First-principles data

Calculations on Si-site Ni in 4H-SiC (4H, Si(h) site, charge state -2, 2 unpaired electrons, free-carrier scattering neglected, directionally averaged) with HSE06 (partly with r2SCAN force constants) + T-matrix and Boltzmann transport (remark: the same calculation in r2SCAN missed its lab check on dopants that give free carriers; the defect's scattering is probably a little low; leaves out scattering by the defect's spin or reorientation; from a small supercell, whose images affect the defect strongly) yield a threshold defect concentration (lowering the lattice thermal conductivity at 300 K by 10%) of 1.7e+18 cm⁻³ and a threshold defect concentration (lowering the lattice thermal conductivity at 300 K by 50%) of 4.4e+19 cm⁻³. With PBEsol (partly with r2SCAN force constants) + T-matrix and Boltzmann transport, we obtain for interstitial Cu in cubic diamond (C) (uncharged, spin magnetic moment 1 μ$_{B}$) (remark: the same calculation in r2SCAN missed its lab check; leaves out scattering by the defect's spin or reorientation; rough, as its electronic state depends on the k-points; the force constants are rough) a threshold defect concentration (lowering the lattice thermal conductivity at 300 K by 10%) of 7e+17 cm⁻³ and a threshold defect concentration (lowering the lattice thermal conductivity at 300 K by 50%) of 1e+19 cm⁻³. Calculations on Al-site Fe in AlN (charge state +2, 3 unpaired electrons, free-carrier scattering neglected, directionally averaged) with r2SCAN + T-matrix and Boltzmann transport (remark: this method missed its lab check on dopants that give free carriers; the defect's scattering is probably a little low; leaves out scattering by the defect's spin or reorientation; rough, as its electronic state depends on the k-points; the force constants are rough) yield a threshold defect concentration (lowering the lattice thermal conductivity at 300 K by 10%) of 3.5e+18 cm⁻³ and a threshold defect concentration (lowering the lattice thermal conductivity at 300 K by 50%) of 4.5e+19 cm⁻³. Calculations on Ca on Zn's site in ZnInGaO4 [R3m] (ordered model, neutral, averaged over directions) with PBEsol (partly with r2SCAN force constants) + T-matrix and Boltzmann transport (remark: the same calculation in r2SCAN missed its lab check; the real, disordered material conducts heat much less well) yield a threshold defect concentration (lowering the lattice thermal conductivity at 300 K by 10%) of 1e+20 cm⁻³. With r2SCAN + T-matrix and Boltzmann transport, we obtain for B-site Na in zinc-blende BAs (charge state -2, Na relaxed off-center, resembling an interstitial–vacancy pair, free-carrier scattering neglected) (remark: this method missed its lab check on dopants that give free carriers) a threshold defect concentration (lowering the lattice thermal conductivity at 300 K by 10%) of 2.7e+17 cm⁻³ and a threshold defect concentration (lowering the lattice thermal conductivity at 300 K by 50%) of 2.7e+18 cm⁻³. With HSE06 (partly with r2SCAN force constants) + T-matrix and Boltzmann transport, we obtain for Zn-site Mn in ZnO (charge state +1, 4 unpaired electrons, free-carrier scattering neglected, directionally averaged) (remark: the same calculation in r2SCAN missed its lab check on dopants that give free carriers; the defect's scattering is probably a little low; leaves out scattering by the defect's spin or reorientation; from a small supercell, whose images affect the defect strongly) a threshold defect concentration (lowering the lattice thermal conductivity at 300 K by 10%) of 2.3e+19 cm⁻³ and a threshold defect concentration (lowering the lattice thermal conductivity at 300 K by 50%) of 3e+20 cm⁻³.